| Formula | Symmetry | Case | Theory | Remark | Result | measured |
|---|---|---|---|---|---|---|
| ScTiO | P4/nmm | - | r²SCAN | - | volume 13.3 Å³/atom | - |
| SrBiSb | Cmcm | - | r²SCAN+rVV10 | - | density 7.19 g/cm³; energy above competing phases 8 meV/atom; cohesive energy 3.20 eV/atom; states at Fermi level 0.24 per eV per atom | - |
| inverse trirutile Cr2WO6 | P42/mnm | - | r²SCAN+U | - | free path beyond which half of the heat is carried at 300 K by the Boltzmann equation in r2SCAN+U 155.9 nm; share of the heat-carrying phonons' scattering that is by four-phonon collisions at 300 K by the Boltzmann equation in r2SCAN+U 2.7 %; share of the lattice thermal conductivity in r2SCAN+U at 300 K that is left in grains of 50 nm 36 % | - |
| CdMnAl4S8 | P-4 | - | r²SCAN+rVV10 | - | volume 21.9 Å³/atom | - |
| chromium(II) orthosilicate | Fddd | temperature: 300 | Boltzmann equation in PET-OMat, on a structure that the potential relaxed and DFT didn't | - | mean lattice thermal conductivity at 300 K by the Boltzmann equation in a learned potential 5.56 W/(m K); lattice thermal conductivity in its best direction at 300 K by the Boltzmann equation in a learned potential 8.59 W/(m K); lattice thermal conductivity in its worst direction at 300 K by the Boltzmann equation in a learned potential 2.90 W/(m K); ratio of the best direction's lattice thermal conductivity to the worst's at 300 K by the Boltzmann equation in a learned potential 2.96; mean lattice thermal conductivity with one isotope of each element at 300 K by the Boltzmann equation in a learned potential 5.58 W/(m K); mean width of the phonons, as a share of their frequency, at 300 K by the Boltzmann equation in a learned potential 3.14 % | - |
| LiPt7 | Fm-3m | - | r²SCAN, from the optical spectrum | - | plasma energy of the free electrons 7.03 eV | - |
| (20-1)-oriented Ba2CaGe2N2 surface | P21/m | - | r²SCAN | - | work function 2.56 eV | - |
| HoBiS3 | R3c | - | HSE | 4f levels left out | computed band gap 2.49 eV | - |
| SrFeSbO5 | Pbam | - | r²SCAN | - | computed band gap 1.39 eV | - |
| Pt3Si | C2/m | - | r²SCAN | - | energy of formation -0.53 eV/atom | Pt3Si (phase not stated): formation enthalpy -211 kJ/mol (298 K) |
| RbSn3As3 | Pnma | - | r²SCAN+rVV10 | - | lattice thermal conductivity along a at 300 K by the Boltzmann equation in r2SCAN 0.89 W/(m K); lattice thermal conductivity along b at 300 K by the Boltzmann equation in r2SCAN 3.50 W/(m K); lattice thermal conductivity along c at 300 K by the Boltzmann equation in r2SCAN 0.45 W/(m K); free path beyond which half of the heat is carried at 300 K by the Boltzmann equation in r2SCAN 18.4 nm; mean lattice thermal conductivity with one isotope of each element at 300 K by the Boltzmann equation in r2SCAN 1.65 W/(m K); share of the heat-carrying phonons' scattering that is by four-phonon collisions at 300 K by the Boltzmann equation in r2SCAN 11.8 % | - |
| Tb3MgHg2 | Cmmm | - | r²SCAN | - | volume 25.8 Å³/atom | - |